First-principles data

A surface O atom (bonded to 2 Si, and to Hf of the adsorbate; 1.5 Å below the adsorbate-free surface's top heavy atom; one of 2 alike) beside intact adsorbed HfCl4 on amorphous SiO2 with 4.1 Si-CH3 per nm² (coverage 0.69 per nm²) was studied in r²SCAN on r²SCAN+rVV10 geometries (remark: one small patch, and a learned potential made the glass; at best metastable, as a reacted form is lower), where its Bader effective charge of oxygen in the ground state equals -1.61 e, its atoms-in-molecules (AIM) charge on O with the core vacancy present and its charge counted equals -0.93 e and its spread of the O 1s initial-state shifts across like atoms (highest minus lowest) equals 0.31 eV.
An O atom (bonded to H and C, and to Mo of the surface) of intact adsorbed HCOOH on pristine molybdenum (110) substrate (adsorbed at an areal density of 0.89/nm²) was studied in r²SCAN on r²SCAN+rVV10 geometries, where its Bader effective charge of oxygen in the ground state equals -1.22 e, its atoms-in-molecules (AIM) charge on O with the core vacancy present and its charge counted equals -0.81 e and its extra electrons in the adsorbate's Bader volumes with the core hole relative to the ground state (overestimate of charge transfer) equals 0.56.
Na_Zn–H_i in zincite (ZnO) (charge 0, atom: O with 1 H at 0.98 Å, 3 Zn at 2.10 to 2.11 Å and 1 Na at 2.27 Å, 1.0 Å from the defect) was studied in r2SCAN, where its ground-state partial charge on oxygen from Bader analysis equals -1.31 e and its defect-induced change in the Bader charge on oxygen equals -0.04 e.
C on O's site next to a vacancy of O in alpha-Al2O3 (R-3c) (charge +2) was studied in r2SCAN, where its QTAIM charge of a single O atom 3.8 Å away from the defect centre equals -1.68 e.
Within r2SCAN, an O atom (bonded to 4 Hf at 2.12 to 2.39 Å; 3.5 Å from the defect's centre; 4.1 Å into the monoclinic HfO2(010) from the electrode's outer plane) at N on O's site (1.7 Å into the monoclinic HfO2(010) from the electrode's outer plane) in a stack of sandwich of m-phase HfO2(010) between tungsten (110) slabs (oxygen content raised by 5.6 atoms per nm²) (remark: one small model of the interface) is found to have a Bader atomic charge Q_B(O) in the electronic ground state of -1.40 e and an increase in electron population on the core-hole atom from states within about 1 eV of the Fermi energy of 0.00.
W_Hf–O_i in ZrHfO4 (Pc) (polar o-phase, (001) planes stacked Hf/Zr/Hf/Zr, q = +2, O site with 2 × d(Zr–O) of 2.04–2.16 Å and 1 × d(Hf–O) of 2.13 Å) was studied in r2SCAN, where its mean Bader charge on 2 O atoms at 3.8 Å from the defect centre equals -1.29 e and its QTAIM charge of a single Hf atom 3.9 Å away from the defect centre equals 2.67 e.
A surface O atom (bonded to 3 Hf, and to Al of the adsorbate; 1.1 Å below the adsorbate-free surface's top heavy atom) beside intact adsorbed AlCl3 on hydroxylated monoclinic HfO2(-111), with 2.3 terminal OH and 2.3 bridging OH per nm² (coverage 0.76 per nm²) was studied in r²SCAN on r²SCAN+rVV10 geometries, where its Bader effective charge of oxygen in the ground state equals -1.46 e and its atoms-in-molecules (AIM) charge on O with the core vacancy present and its charge counted equals -0.88 e.
Within r2SCAN, an O atom (bonded to 4 Al at 1.77 to 2.22 Å; 5.4 Å into the amorphous Al2O3 from the electrode's outer plane) in a stack of amorphous Al2O3 capacitor with W(110) electrodes and 6.2 excess O atoms per nm² (remark: one small model of the interface; the stack has a lower, rebuilt form) is found to have a Bader atomic charge Q_B(O) in the electronic ground state of -1.72 e and an increase in electron population on the core-hole atom from states within about 1 eV of the Fermi energy of 0.00.
Within r²SCAN on r²SCAN+rVV10 geometries, a surface O atom (bonded to 2 Ga, and to Hf of the adsorbate; 1.6 Å below the adsorbate-free surface's top heavy atom) beside the adsorbed product of the step O-H* + Hf(NEtMe)4 → O-Hf(NEtMe)3* + HNEtMe on hydroxylated β-Ga2O3(010), with 5.8 terminal OH and 5.8 bridging OH per nm² (coverage 0.73 per nm²) (remark: the product may have lower forms) is found to have a Bader effective charge of oxygen in the ground state of -1.30 e and an atoms-in-molecules (AIM) charge on O with the core vacancy present and its charge counted of -0.78 e.
An O atom (bonded to 1 Hf at 1.93 Å, 1 Ti at 2.00 Å and 1 La at 2.18 Å; bonded to the added La; 1.9 Å into the monoclinic HfO2(010) from the electrode's outer plane) at La on Hf's site (2.8 Å into the monoclinic HfO2(010) from the electrode's outer plane) in a stack of TiN(001)/m-HfO2(010)/TiN(001) stack was studied in r2SCAN (remark: one small model of the interface; the stack has a lower, rebuilt form), where its Bader atomic charge Q_B(O) in the electronic ground state equals -1.28 e and its increase in electron population on the core-hole atom from states within about 1 eV of the Fermi energy equals -0.01.
A H_i center in quartz-type GeO2 (charge +1, atom: O with 1 H at 1.00 Å and 2 Ge at 1.88 to 1.90 Å, 1.0 Å from the defect) was studied in r2SCAN, where its ground-state partial charge on oxygen from Bader analysis equals -1.30 e and its defect-induced change in the Bader charge on oxygen equals -0.04 e.
Within r²SCAN on r²SCAN+rVV10 geometries, an O atom (in C3H5O; bonded to C, and to Ir of the surface) of reacted EtCOOH (split into C3H5O (on Ir and O) and OH (on Ir)) on (111) surface of iridium with 25% of its fcc hollows occupied by oxygen in a 2×2 superstructure (adsorbed at an areal density of 0.98/nm²) (remark: other products may be lower) is found to have a Bader effective charge of oxygen in the ground state of -1.12 e, an atoms-in-molecules (AIM) charge on O with the core vacancy present and its charge counted of -0.71 e and an extra electrons in the adsorbate's Bader volumes with the core hole relative to the ground state (overestimate of charge transfer) of 0.60.
An O atom (in CO2; bonded to C; accepting 2 H bonds from N) of reacted CO2 (turned into CH2NO2 (with NH2 from the slab, on Si)) on amorphous Si3N4 with NH2 and NH surface densities of 4.3 and 4.3 nm⁻², respectively (adsorbed at an areal density of 0.86/nm²) was studied in r²SCAN on r²SCAN+rVV10 geometries (remark: one small patch, and a learned potential made the glass; the surface is metastable, as it has a lower form; other products may be lower), where its Bader effective charge of oxygen in the ground state equals -1.23 e, its atoms-in-molecules (AIM) charge on O with the core vacancy present and its charge counted equals -0.68 e and its extra electrons in the adsorbate's Bader volumes with the core hole relative to the ground state (overestimate of charge transfer) equals 0.35.
Within r2SCAN, an O atom (bonded to 2 Hf at 2.02 to 2.07 Å and 1 Mo at 2.02 Å; 2.1 Å into the monoclinic HfO2(010) from the electrode's outer plane) in a stack of monoclinic HfO2(010) between Mo(110) electrodes (remark: one small model of the interface) is found to have a Bader atomic charge Q_B(O) in the electronic ground state of -1.28 e and an increase in electron population on the core-hole atom from states within about 1 eV of the Fermi energy of -0.04.
Within r2SCAN, an O_i center in Al3Ti (I4/mmm) (another low-lying interstitial site, oxygen adjacent to 3 aluminum and 1 titanium atoms, 1.61 Å from the nearest aluminum position in the perfect crystal) is found to have an O Bader charge of -1.77 e and an O Bader volume of 11.6 Å3.
An O atom (bonded to C, and to Mg of the surface; one of 2 alike) of intact adsorbed CO2 on pristine MgO (100) facet (adsorbed at an areal density of 0.71/nm²) was studied in r²SCAN on r²SCAN+rVV10 geometries, where its Bader effective charge of oxygen in the ground state equals -1.28 e, its atoms-in-molecules (AIM) charge on O with the core vacancy present and its charge counted equals -0.71 e and its extra electrons in the adsorbate's Bader volumes with the core hole relative to the ground state (overestimate of charge transfer) equals 0.28.
The V_Al–O complex in AlIr (Pm-3m) (O coordinated by 4 Al and 1 Ir, one Ir displaced from its lattice site onto the Al sublattice) was studied in r2SCAN (remark: the real crystal is probably full of vacancies, unlike this ideal one), where its O Bader charge equals -1.59 e and its O Bader volume equals 10.8 Å3.
Within r²SCAN on r²SCAN+rVV10 geometries, an O atom (in C5CrO5; bonded to C; one of 4 alike) of reacted Cr(CO)6 (split into C5CrO5 (on Al and Ni) and CO (on Ni)) on pristine NiAl (110) facet (adsorbed at an areal density of 1.08/nm²) (remark: other products may be lower) is found to have a Bader effective charge of oxygen in the ground state of -1.17 e, an atoms-in-molecules (AIM) charge on O with the core vacancy present and its charge counted of -0.75 e, an extra electrons in the adsorbate's Bader volumes with the core hole relative to the ground state (overestimate of charge transfer) of 0.81 and a spread of the O 1s initial-state shifts across like atoms (highest minus lowest) of 0.46 eV.
Within r²SCAN on r²SCAN+rVV10 geometries, an O atom (in Cl3MoO; bonded to Mo) of the adsorbed product of the step MoOCl4 → MoOCl3* + Cl* on pristine aluminum (111) substrate (adsorbed at an areal density of 0.91/nm²) (remark: the product may have lower forms) is found to have a Bader effective charge of oxygen in the ground state of -0.75 e, an atoms-in-molecules (AIM) charge on O with the core vacancy present and its charge counted of -0.57 e and an extra electrons in the adsorbate's Bader volumes with the core hole relative to the ground state (overestimate of charge transfer) of 0.98.
Si_La–V_La in hexagonal La2O3 (charge -2, atom: O with 3 La at 2.28 to 2.31 Å, 2.5 Å from the defect) was studied in r2SCAN, where its ground-state partial charge on oxygen from Bader analysis equals -1.33 e and its defect-induced change in the Bader charge on oxygen equals 0.03 e.
A vacancy of O in monoclinic ZrO2 (P21/c) (charge 0, on the O site with 4 Zr at 2.15 to 2.27 Å) was studied in r2SCAN (remark: the vacancy's electrons may be shared out unevenly), where its mean Bader charge on 2 O atoms at 3.7 Å from the defect centre equals -1.36 e.
An O atom (bonded to H and C, and to W of the surface) of intact adsorbed iPrOH on bare W(110) (coverage 0.88 per nm²) was studied in r²SCAN on r²SCAN+rVV10 geometries, where its Bader effective charge of oxygen in the ground state equals -1.24 e, its atoms-in-molecules (AIM) charge on O with the core vacancy present and its charge counted equals -0.87 e and its extra electrons in the adsorbate's Bader volumes with the core hole relative to the ground state (overestimate of charge transfer) equals 0.42.
Within r²SCAN on r²SCAN+rVV10 geometries, an O atom (bonded to H and C, and to Al of the surface; donating an H bond to O) of intact adsorbed acetylacetone (enol) on bare RuAl(110) (coverage 1.00 per nm²) is found to have a Bader effective charge of oxygen in the ground state of -1.31 e, an atoms-in-molecules (AIM) charge on O with the core vacancy present and its charge counted of -0.85 e and an extra electrons in the adsorbate's Bader volumes with the core hole relative to the ground state (overestimate of charge transfer) of 0.59.
An O atom (bonded to C, and to Zn of the surface; accepting an H bond from O) of intact adsorbed hexafluoroacetylacetone (enol) on bare a-InGaZnO4 (adsorbed at an areal density of 0.86/nm²) was studied in r²SCAN on r²SCAN+rVV10 geometries (remark: one small patch, and a learned potential made the glass; at best metastable, as a reacted form is lower; a bond of the surface opens), where its Bader effective charge of oxygen in the ground state equals -1.22 e, its atoms-in-molecules (AIM) charge on O with the core vacancy present and its charge counted equals -0.72 e and its extra electrons in the adsorbate's Bader volumes with the core hole relative to the ground state (overestimate of charge transfer) equals 0.22.